r2SCAN-D4//ωB97X-D3(BJ) gives the IrBr$_{3}$ + Br⁺ + 2e⁻ channel in the electron ionization of gas-phase IrBr$_{4}$ (remark: not checked against measurements; a ground state's spin is unsure) a thermochemical threshold energy at 0 K of 13.90 eV.
B2GP-PLYP-D3(BJ)//ωB97X-D3(BJ) predicts that the gas-phase dissociative ionization e⁻ + RhClBr → RhCl + Br⁺ + 2 e⁻ (remark: not checked against measurements) has a thermochemical threshold energy at 0 K of 14.16 eV.
ωB97M-V//ωB97X-D3(BJ) gives the formation of the Ru(CO)$_{4}$⁺/PF$_{3}$⁻ ion pair in electron collisions with free Ru(CO)$_{4}$(PF$_{3}$) molecules (remark: not checked against measurements) a thermochemical threshold energy at 0 K of 8.97 eV.
PBE0-D3(BJ)//ωB97X-D3(BJ) predicts that the gas-phase dissociative ionization e⁻ + TeCl(NEtMe) → Te(NEtMe)⁺ + Cl + 2 e⁻ (remark: not checked against measurements; a ground state's spin is unsure) has a thermochemical threshold energy at 0 K of 10.11 eV.
ωB97M-V//ωB97X-D3(BJ) predicts that the gas-phase ion-pair formation e⁻ + ZrCpMe3 → ZrCpMe2⁺ + CH3⁻ + e⁻ (remark: not checked against measurements) has a thermochemical threshold energy at 0 K of 8.97 eV.
PBE0-D3(BJ)//ωB97X-D3(BJ) gives the reaction GeCl$_{3}$Br(g) + e⁻ → GeCl$_{2}$Br⁻(g) + Cl(g) (remark: not checked against measurements) a thermochemical threshold energy at 0 K of -0.08 eV.
CCSD(T)//ωB97X-D3(BJ) gives the reaction HfH$_{3}$Cl(g) + e⁻ → HfH$_{3}$⁻(g) + Cl(g) (remark: not checked against measurements; a ground state's spin is unsure; spin-contaminated) a thermochemical threshold energy at 0 K of 4.97 eV.
r2SCAN-D4//ωB97X-D3(BJ) gives the gas-phase dissociative electron attachment e⁻ + NiOCl → NiO⁻ + Cl (remark: not checked against measurements; a ground state's spin is unsure) a thermochemical threshold energy at 0 K of 2.29 eV.
ωB97M-V//ωB97X-D3(BJ) predicts that the gas-phase dissociative ionization e⁻ + WCl5(NCMe) → WCl5⁺ + MeCN + 2 e⁻ (NCMe: acetonitrile) (remark: not checked against measurements) has a thermochemical threshold energy at 0 K of 9.63 eV.
r2SCAN-D4//ωB97X-D3(BJ) predicts that the gas-phase ion-pair formation e⁻ + GeMe2(tBu) → GeMe(tBu)⁺ + CH3⁻ + e⁻ (remark: not checked against measurements) has a thermochemical threshold energy at 0 K of 9.47 eV.
CCSD(T)//ωB97X-D3(BJ) gives the gas-phase electron-impact dissociative ionization e + MoOCl$_{2}$ → MoOCl⁺ + Cl + 2e (remark: not checked against measurements; some of this molecule's thresholds have a large triples correction) a thermochemical threshold energy at 0 K of 12.69 eV.
B2GP-PLYP-D3(BJ)//ωB97X-D3(BJ) gives fragmentation of a free YH molecule into Y⁺ + H⁻ by inelastic electron scattering (remark: not checked against measurements; a ground state's spin is unsure) a thermochemical threshold energy at 0 K of 8.36 eV.
PBE0-D3(BJ)//ωB97X-D3(BJ) predicts that the gas-phase dissociative ionization e⁻ + Si(iPr)Cl3 → SiCl3 + iPr⁺ + 2 e⁻ (remark: not checked against measurements) has a thermochemical threshold energy at 0 K of 10.91 eV.
r2SCAN-D4//ωB97X-D3(BJ) predicts that gas-phase dissociative attachment (e + GeF(NH$_{2}$)$_{3}$ → NH$_{2}$⁻ + GeF(NH$_{2}$)$_{2}$) (remark: not checked against measurements) has a thermochemical threshold energy at 0 K of 2.97 eV.
CCSD(T)//ωB97X-D3(BJ) gives the gas-phase dissociative ionization e⁻ + GaMe2(NCO) → GaMe2⁺ + NCO + 2 e⁻ (remark: not checked against measurements) a thermochemical threshold energy at 0 K of 10.74 eV.
CCSD(T)//ωB97X-D3(BJ) predicts that the gas-phase ion-pair formation e⁻ + AlPhCl → AlCl⁻ + Ph⁺ + e⁻ (remark: not checked against measurements) has a thermochemical threshold energy at 0 K of 9.99 eV.
B2GP-PLYP-D3(BJ)//ωB97X-D3(BJ) gives the gas-phase dissociative ionization e⁻ + NSi2H6 → SiH3N⁺ (rearranged) + SiH3 + 2 e⁻ (parent molecule: disilylaminyl radical) (remark: not checked against measurements) a thermochemical threshold energy at 0 K of 11.00 eV.
B2GP-PLYP-D3(BJ)//ωB97X-D3(BJ) gives the gas-phase electron-impact dissociative ionization e + WCl$_{5}$(NH$_{2}$) → WCl$_{4}$(NH$_{2}$)⁺ + Cl + 2e (remark: not checked against measurements) a thermochemical threshold energy at 0 K of 10.26 eV.
ωB97M-V//ωB97X-D3(BJ) gives the gas-phase dissociative ionization e⁻ + AlPhCl2 → AlCl2⁺ + Ph + 2 e⁻ (remark: not checked against measurements) a thermochemical threshold energy at 0 K of 11.85 eV.
PBE0-D3(BJ)//ωB97X-D3(BJ) predicts that the gas-phase ion-pair formation e⁻ + Hf(OMe)4(OH2) → Hf(OMe)4⁻ + H2O⁺ + e⁻ (remark: not checked against measurements) has a thermochemical threshold energy at 0 K of 13.48 eV.
ωB97M-V//ωB97X-D3(BJ) gives the gas-phase dissociative ionization e⁻ + GeMe3Br → GeMe3 + Br⁺ + 2 e⁻ (remark: not checked against measurements) a thermochemical threshold energy at 0 K of 15.53 eV.
ωB97M-V//ωB97X-D3(BJ) gives the gas-phase DEA pathway of ReO$_{2}$(OH) with ReO$_{2}$⁻ as the ionic fragment and OH as the neutral fragment (remark: not checked against measurements) a thermochemical threshold energy at 0 K of 2.64 eV.
CCSD(T)//ωB97X-D3(BJ) predicts that the gas-phase ion-pair formation e⁻ + InH3(NMe3) → InH3⁻ + NMe3⁺ + e⁻ (remark: not checked against measurements) has a thermochemical threshold energy at 0 K of 8.26 eV.
ωB97M-V//ωB97X-D3(BJ) gives the gas-phase ion-pair formation e⁻ + Sn(CH2Ph)Cl3 → SnCl3⁻ + CH2Ph⁺ + e⁻ (remark: not checked against measurements) a thermochemical threshold energy at 0 K of 5.50 eV.